Computed values

With RPBE//r2SCAN+rVV10, we obtain for the reaction Cu* + Cl* + H2O(g) → Cu(OH)* + HCl(g) at a top Cu atom (originally bonded to 3 Cl) on CuCl(110) (1.60 nm² cell) (remark: not checked against measurements; the whole slab distorted, so it may not be the real surface) a reaction energy of ligand uptake of 0.80 eV. Calculations on the reaction YCl3* + pyridine(g) → YCl3(py)* (py = pyridine) at a top Y atom (originally bonded to 5 O) on clean Y2O3(111) surface of the bixbyite phase (simulation cell with a 1.94 nm² cross-section parallel to the surface) with rev-vdW-DF2//r2SCAN+rVV10 (remark: not checked against measurements; a state may be metastable) yield a reaction energy of ligand uptake of -0.44 eV. Calculations on the reaction Hf(Me2amd)* + F* + H(Me2amd)(g) → Hf(Me2amd)2* + HF(g) (Me2amd = N,N'-dimethylacetamidinate) at a top Hf atom (originally bonded to 6 F) on HfF4 (amorphous) (simulation cell with a 1.39 nm² cross-section parallel to the surface) with ωB97M-V//r2SCAN+rVV10 (remark: not checked against measurements; a state may be metastable; one site of one small amorphous model) yield a reaction energy of ligand uptake of 0.55 eV. Calculations on the reaction MgCl2(PEt3)* + PEt3(g) → MgCl2(PEt3)2* at a top Mg atom (originally bonded to 5 O) on clean (100) surface of MgO (simulation cell with a 1.41 nm² cross-section parallel to the surface) with RPBE//r2SCAN+rVV10 (remark: not checked against measurements; a state may be metastable; crowded by its periodic images) yield a reaction energy of ligand uptake of 0.53 eV. With RPBE//r2SCAN+rVV10, we obtain for the reaction Sn(NH3)* + NH3(g) → Sn(NH3)2* at a top Sn atom (originally bonded to 6 F) on (001) surface of SnF4 (simulation cell with a 1.65 nm² cross-section parallel to the surface) (remark: not checked against measurements) a reaction energy of ligand uptake of -0.69 eV. Calculations on the reaction Y* + F* + SiBr4(g) → YBr* + SiFBr3(g) at a top Y atom (originally bonded to 8 F) on (010) surface of YF3 (simulation cell with a 1.66 nm² cross-section parallel to the surface) with ωB97M-V//r2SCAN+rVV10 (remark: not checked against measurements) yield a reaction energy of ligand uptake of -0.50 eV. Calculations on the reaction Ga* + F* + SiH4(g) → GaH* + SiH3F(g) at a top Ga atom (originally bonded to 5 F) on five-coordinate site of GaF3(01-12) (simulation cell with a 2.01 nm² cross-section parallel to the surface) with ωB97M-V//r2SCAN+rVV10 (remark: not checked against measurements; a state may be metastable) yield a reaction energy of ligand uptake of 0.19 eV. Calculations on the reaction Zr(HCOO)2* + F* + HCOOH(g) → Zr(HCOO)3* + HF(g) at a top Zr atom (originally bonded to 6 F) on β-ZrF4(-111) surface (simulation cell with a 1.80 nm² cross-section parallel to the surface) with r2SCAN+rVV10 (remark: not checked against measurements) yield a reaction energy of ligand uptake of -0.10 eV.